{"compound": "sapphire (Al2O3)", "system": "Cu_i defect, charge +3, spin 1, about S6 symmetry, nucleus: Al with 6 O at 1.80 to 1.98 Å, 2.28 Å from the atom with the most spin, mean of 2 alike", "method": "PBEsol on HSE06 geometries", "remark": "the isotropic part lacks core polarization", "isotropic ²⁷Al hyperfine coupling a [MHz]": -4.73, "axial ²⁷Al hyperfine coupling b (A∥ = a + 2b) [MHz]": 0.64}
{"compound": "wurtzite AlN", "space_group": "P63mc", "system": "N on Al's site, charge -2, spin 1, about Cs symmetry, nucleus: Al with 4 N at 1.86 to 1.93 Å, 2.41 Å from the atom with the most spin, mean of 2 alike", "method": "HSE06", "remark": "the isotropic part lacks core polarization", "isotropic ²⁷Al hyperfine coupling a [MHz]": 25.2, "axial ²⁷Al hyperfine coupling b (A∥ = a + 2b) [MHz]": 2.26}